First-principles data

the dissociation of RuH(CO)⁺ into RuH and CO⁺ in the gas phase was studied in ωB97M-V//ωB97X-D3(BJ) (remark: not checked against measurements), where its dissociation energy at 0 K equals 8.30 eV.
the gas-phase dissociation Hthd⁺ → (CH3)3CC(OH)CHCO⁺ + tBu (parent molecule: 2,2,6,6-tetramethyl-3,5-heptanedione (enol)) was studied in ωB97M-V//ωB97X-D3(BJ) (remark: not checked against measurements), where its dissociation energy at 0 K equals 1.22 eV.
the gas-phase dissociation GeH2(NCMe)⁺ → GeH2 + MeCN⁺ (NCMe: acetonitrile) was studied in ωB97M-V//ωB97X-D3(BJ) (remark: not checked against measurements), where its dissociation energy at 0 K equals 5.40 eV.
the gas-phase dissociation BiH3⁻ → BiH2 + H⁻ was studied in ωB97M-V//ωB97X-D3(BJ) (remark: not checked against measurements; the ion is at best metastable), where its dissociation energy at 0 K equals 1.33 eV.
the unimolecular decomposition InCl3(CO)⁻ → CO + InCl3⁻ in vacuum was studied in ωB97M-V//ωB97X-D3(BJ) (remark: not checked against measurements; the ion is at best metastable), where its dissociation energy at 0 K equals -0.11 eV.
the gas-phase dissociation Hf(NH2)(NMe2)⁻ → Hf(NH2) + NMe2⁻ was studied in ωB97M-V//ωB97X-D3(BJ) (remark: not checked against measurements; more diffuse functions might bind the anion more), where its dissociation energy at 0 K equals 3.42 eV.
the unimolecular decomposition of the free WF4 cation to F + WF3⁺ was studied in ωB97M-V//ωB97X-D3(BJ) (remark: not checked against measurements; a ground state's spin is unsure; spin-contaminated), where its dissociation energy at 0 K equals 4.82 eV.
Within ωB97M-V//ωB97X-D3(BJ), the gas-phase dissociation AlMeI2⁺ → AlMeI⁺ + I (remark: not checked against measurements) is found to have a dissociation energy at 0 K of 1.02 eV.
Within ωB97M-V//ωB97X-D3(BJ), the gas-phase dissociation V(vinyl)Cl3⁺ (rearranged) → V(vinyl)Cl2 + Cl⁺ (remark: not checked against measurements; unsure, as CCSD(T) disagrees) is found to have a dissociation energy at 0 K of 7.65 eV.
Within ωB97M-V//ωB97X-D3(BJ), the gas-phase dissociation YCl2(OMe)⁺ → YCl2⁺ + OCH3 (remark: not checked against measurements) is found to have a dissociation energy at 0 K of 1.86 eV.
Within ωB97M-V//ωB97X-D3(BJ), the gas-phase dissociation RuCpEt⁺ → RuEt⁺ (rearranged) + Cp (remark: not checked against measurements) is found to have a dissociation energy at 0 K of 4.24 eV.
the gas-phase dissociation Zn(OH)(Me-amd)⁻ → Zn(OH) + Me-amd⁻ (Me-amd: N,N'-dimethylacetamidinato) was studied in ωB97M-V//ωB97X-D3(BJ) (remark: not checked against measurements; the ion is at best metastable; a dipole-bound anion wouldn't show in this basis), where its dissociation energy at 0 K equals 1.67 eV.